Computed values

Task: estimate the HSE06 (relaxed in HSE06) result for O at an interstitial site in amorphous In-Ga oxide (In:Ga = 2:1 at. ratio) (site in which it sits as a peroxide ion with charge 0, the two O atoms having In neighbours at 2.18, 2.23, 2.26 Å and at 2.17, 2.43, 2.56 Å respectively) (remark: a learned potential made the glass; not checked against measurements, and a related check on crystals missed; the RPA puts such levels lower in energy; one site in one model).
Answer: charge-state transition level (-2/0) under the CBM 1.04 eV

Task: estimate the optB86b-vdW result for an antiparallel MgCl2/ZrS2 heterobilayer (MgCl2 on top) sliding from AbC AcB to AbC BaC stacking (anion positions in capital letters, lowest plane first, strained to remove the lattice mismatch) (remark: not checked against measurements; this method probably binds layers somewhat too strongly).
Answer: E_b (AbC AcB stacking) 17.99 meV Å⁻², energy barrier to interlayer sliding away from AbC AcB stacking 15.11 meV per unit cell, sliding barrier per area out of AbC AcB stacking 1.314 meV Å⁻² and energy barrier to interlayer sliding away from AbC BaC stacking 7.10 meV per unit cell

Q: What does HSE06 ΔSCF on r2SCAN geometries give for an In atom (with a share of the trapped electrons; neighbours O at 2.06, 2.28, 2.43 and 2.48 Å; nearest metal Ga at 2.70 Å; 1.53 Å from the defect) at an O vacancy (charge 0; the missing O was bonded to 1 In and 2 Ga; nearest metals Ga at 1.5 Å, In at 1.5 Å, Ga at 2.5 Å, Ga at 3.3 Å and In at 3.4 Å) in amorphous In-Ga-O with In:Ga = 1:2 (remark: not checked against measurements; a learned potential made the glass)?
A: The indium 3d core-level binding energy minus its mean value in the film without defects is -0.16 eV.

Task: estimate the RPBE on rescaled rev-vdW-DF2 geometries result for Si/Ti-terminated Ti5Si3(0001) with one Si atom 5.1 Å below the surface replaced by Pt (remark: the same calculation in rev-vdW-DF2 missed its lab check on pure metals).
Answer: Pt-for-Si substitution energy vs. solid platinum and silicon 0.42 eV

Task: estimate the HSE06 result for Fe on Y's site in cubic Y2O3 in Ia-3 (on the Y site with 6 O neighbours at a mean 2.28 Å, net spin 5 μB at charge 0 and 4 μB at charge -1) (remark: such values missed their lab check).
Answer: luminescence band width at 0 K for capture of an electron by the defect with charge 0 0.61 eV

Task: estimate the ωB97M-V/SMD//B3LYP-D4 result for the second transition structure for W-N bond cleavage by HCl in aqueous solution, WO2(OH)-NHWO2OH cluster for the oxidised surface of a nitride of W (3 further explicit waters, etchant at 1 mol/L, its parts already together, a path on which the metal first binds the new group; at this point: W-N breaks).
Answer: W(central)–N(leaving) Wiberg index 0.05, IAO charge on the central W atom 1.97 e and IAO atomic charge on the departing N atom -0.93 e

Task: estimate the r2SCAN+rVV10 result for the etch step (*Ge)GeF3 → *GeF + GeF2(g) (GeF2 leaving; once the site has reacted with 2 HF) on Ge(100)-(2×1), with one H on each dimer atom (1.28 nm² cell) (remark: so low a frequency is only rough).
Answer: ν_imag(TS) (lower bound) 144 cm-1

Task: estimate the r²SCAN result for Rh on Al's site in Al8SbAs7 in F-43m (an ordered alloy, on the 16e site with 3 As + 1 Sb neighbours at a mean 2.49 Å) (remark: this charge state isn't settled).
Answer: net atomic charge of Rh from Bader analysis, defect charge state 0 -0.19 e